amorphous InGaO_x (In/Ga = 1/2), O atom (bonded to 3 Ga; to 1 In and 3 Ga without the defect; 2.49 Å from the defect) at an O vacancy (charge +2; the missing O was bonded to 3 Ga; nearest metals Ga at 2.2 Å, Ga at 2.6 Å, Ga at 2.6 Å, Ga at 3.1 Å and Ga at 3.2 Å) by DFT-r2SCAN (remark: such values missed their lab check; a learned potential made the glass; includes a lasting rearrangement of the glass) -> ¹⁷O quadrupole coupling constant (C_Q) 4.47 MHz, η$_{Q}$ 0.74
a 4-layer stack of InSe in AbbA CaaC AbbA BaaB stacking, sites lettered from the bottom, anions in capitals by optB86b-vdW (remark: not checked against measurements; sensitive to the choice of valence shells) -> interlayer binding energy per interface 18.72 meV/Å^2
amorphous GaZnO_x (Ga/Zn = 1/1), Zn atom (bonded to 4 O; 2.91 Å from the defect) at interstitial H (charge -1; as H on metal; nearest metals Ga at 1.6 Å, Zn at 2.2 Å, Ga at 2.5 Å, Zn at 2.9 Å and Zn at 3.0 Å) by HSE06 on r2SCAN geometries (remark: such values missed their lab check; a learned potential made the glass; usually not the lowest form at this charge) -> zinc-67 quadrupolar coupling C_Q 24.6 MHz
Al(C2H5)3 adsorbed on Al-terminated RuAl(100) precovered with 2.5 (EtCp) per nm², 1.61 nm² cell by optB88-vdW//rev-vdW-DF2 (remark: the same calculation in rev-vdW-DF2 missed its lab check on clean surfaces; the clean surface's cell may differ in width; it binds differently on the clean surface) -> shift in adsorption energy vs. the clean surface (positive if weaker) 0.68 eV
amorphous InZnO_x (In/Zn = 1/5), In atom (bonded to 4 O; to 5 O without the defect; 2.35 Å from the defect) at an O vacancy (charge +2; the missing O was bonded to 3 In and 1 Zn; nearest metals In at 2.3 Å, In at 2.4 Å, In at 2.7 Å, Zn at 2.8 Å and Zn at 3.2 Å) by DFT-r2SCAN (remark: such values missed their lab check, which had only other elements; a learned potential made the glass) -> C_Q (e²qQ/h) of ¹¹⁵In -182 MHz, η$_{Q}$ 0.39
GeSe$_{2}$ with an amorphous structure, one Ne atom, at one cell's bottleneck, in a ring of 10 Ge and 10 Se atoms, centred 2.5 Å from the nearest atom of the undisturbed glass, closest contact Ne to Se 2.78 Å by r2SCAN+rVV10 (remark: a learned potential made the glass) -> length of the diffusive jump over the energy barrier 6.1 angstrom, maximum net host-atom displacement Δr$_{max}$ for the jump 0.0 angstrom, migration energy E$_{m}$ for that individual jump from its shallower side, computed with coarser settings 0.31 eV, saddle-point energy of that single hop relative to its lower-energy endpoint (lower-precision settings) 0.32 eV
MgZnSe2 [P-4m2], vanadium (V, which isn't a vacancy) on Zn's site, an ordered alloy by r2SCAN+rVV10 -> Bader charge on V for defect charge state q = +1 1.43 e, Bader charge on V for defect charge state q = 0 1.24 e
H adsorbed on clean Mo(100), coverage 10.1 nm⁻², reaction 1/2 H2(g) → H(surface), 0.79 nm² supercell by RPBE//r2SCAN+rVV10 (remark: r2SCAN+rVV10 missed its lab check; r2SCAN+rVV10's magnetism here may be an artefact) -> mean energy of reaction for building up this coverage from zero -0.49 eV, mean reaction energy between 7.6 nm⁻² and this coverage -0.41 eV
clean monoclinic HfO$_{2}$(-111) surface, Br atom (in Br3Si; bonded to Si) of reacted SiBr4 (split into Br3Si (on Hf and O) and Br (on Hf)), adsorbed at a surface density of 0.76 × 10¹⁴ per cm² by r2SCAN ΔSCF on r2SCAN+rVV10 geometries (remark: not checked against measurements; other products may be lower) -> Br 3d5/2 binding energy shift relative to Br bonded to Si in gas-phase SiBr$_{4}$ -0.62 eV, Br 3d5/2 BE shift, initial-state part (reference: Br bonded to Si in gas-phase SiBr$_{4}$) 0.25 eV, final-state relaxation contribution to the Br 3d5/2 chemical shift from bromine bonded to silicon in the free SiBr$_{4}$ molecule -0.87 eV
the transition state of the gas-phase abstraction Ru(CH2CHCHCH2)(PhEt) + O → Ru(cyclo[C(CHCH3)CHCHCHCHCH])(CH2CHCHCH2) + OH, triplet path; PhEt: ethylbenzene by ωB97X-V -> abs(ν$_{imag}$) 2117 cm⁻¹, additional inter-reactant Ru–O bond distance 1.88 angstrom, Ru–O Mayer BO (additional inter-reactant bond) 0.93, net Hirshfeld charge on the first reactant moiety 0.38 e, summed atomic spin populations Σρ_spin of the reactant 1 fragment 1.56
the second transition state in the aqueous oxidation of the Si-H bond of SiH(GeH3)2-H (a cluster model of SiGe) by H2O2 with NH3, 3 further explicit waters, etchant at 1 mol/L, its parts already together, multistep oxidation; at this point: H-O forms, Si-H breaks and O-O breaks by B3LYP-D4/C-PCM -> length of the Si–H bond to the leaving group 1.611 angstrom, magnitude of the unstable-mode frequency 648 cm⁻¹
amorphous phase of In-Ga-Zn-O with 5:1:6 cation stoichiometry, O vacancy holding one H (charge 0; as H on metal; the missing O was bonded to 2 In and 2 Zn; nearest metals In at 1.6 Å, In at 2.1 Å, Zn at 2.3 Å, Zn at 3.1 Å and Zn at 3.5 Å) by DFT-r2SCAN (remark: not checked against measurements; a learned potential made the glass; it may ionize in a larger cell; this form is never the stable one in HSE06) -> root-mean-square width of the entire electron spin resonance spectrum arising from indium, gallium and hydrogen hyperfine interactions 738.2 mT, standard deviation of the full EPR spectrum due to In, Ga and H hyperfine splittings excluding the largest-contributing nucleus 11.5 mT, spin PR (fraction of the ~160-atom supercell) 0.027